{"formula": "Bi2O7Si2", "sg": "No. 12", "case": "S(i) defect", "xc": "the study of a defect (r2SCAN, against HSE06's band edges)", "mid-gap defect formation energy in the most favourable chemical-potential limit [eV]": 1.80, "interstitial E_f at EF = Eg/2 (elemental chemical potential) [eV]": 1.50}
{"formula": "Ba7Mo4N16Sr5", "sg": "No. 4", "case": "Ru(Mo) defect", "xc": "the study of a defect (r2SCAN, against HSE06's band edges)", "mid-gap defect formation energy in the most favourable chemical-potential limit [eV]": 0.49}
{"formula": "Cl5Dy3S2", "sg": "No. 62", "case": "H(i) defect", "xc": "the study of a defect (r2SCAN+rVV10, against HSE06's band edges)", "mid-gap defect formation energy in the most favourable chemical-potential limit [eV]": 1.68}
{"formula": "CdBe2Se3", "sg": "Fdd2", "case": "Ag on Cd's site", "xc": "the study of a defect (r2SCAN, against HSE06's band edges, with one trapped carrier's self-interaction removed)", "mid-gap defect formation energy in the most favourable chemical-potential limit [eV]": -0.30, "defect formation energy at mid-gap on the lowest-energy site under the most favorable growth conditions [eV]": -0.30}
{"formula": "Ag2CdS3SiTe", "sg": "No. 8", "case": "Pd(Ag) defect", "xc": "the study of a defect (r2SCAN, against HSE06's band edges)", "mid-gap defect formation energy in the most favourable chemical-potential limit [eV]": 0.89}
{"formula": "O16Sn7Ti", "sg": "No. 71", "case": "Co(Sn) defect", "xc": "the study of a defect (r2SCAN, against HSE06's band edges)", "mid-gap defect formation energy in the most favourable chemical-potential limit [eV]": 1.69}
{"formula": "GaIn7P8", "sg": "No. 216", "case": "C(i) defect", "xc": "the study of a defect (r2SCAN+rVV10, against HSE06's band edges)", "mid-gap defect formation energy in the most favourable chemical-potential limit [eV]": 4.35, "interstitial E_f at EF = Eg/2 (elemental chemical potential) [eV]": 4.35}
{"formula": "PbSnTe2", "sg": "No. 123", "case": "N(i) defect", "xc": "the study of a defect (r2SCAN+rVV10, against HSE06's band edges)", "mid-gap defect formation energy in the most favourable chemical-potential limit [eV]": 2.38, "interstitial E_f at EF = Eg/2 (elemental chemical potential) [eV]": 1.35}
{"formula": "SnNbO4", "sg": "Cm", "case": "interstitial Na", "xc": "the study of a defect (r2SCAN, against HSE06's band edges)", "mid-gap defect formation energy in the most favourable chemical-potential limit [eV]": 0.59, "interstitial E_f at EF = Eg/2 (elemental chemical potential) [eV]": -1.47}
{"formula": "B2BaHfO6", "sg": "No. 167", "case": "V(O) defect", "xc": "the study of a defect (r2SCAN, against HSE06's band edges)", "mid-gap defect formation energy in the most favourable chemical-potential limit [eV]": 1.55}
{"formula": "Sr9Sn3O2", "sg": "P-3m1", "case": "interstitial Br", "xc": "the study of a defect (r2SCAN, against HSE06's band edges)", "mid-gap defect formation energy in the most favourable chemical-potential limit [eV]": 1.02, "interstitial E_f at EF = Eg/2 (elemental chemical potential) [eV]": -2.67}
{"formula": "CuGaSeTe", "sg": "No. 24", "case": "Ni(Cu) defect", "xc": "the study of a defect (r2SCAN+rVV10, against HSE06's band edges)", "mid-gap defect formation energy in the most favourable chemical-potential limit [eV]": 0.62}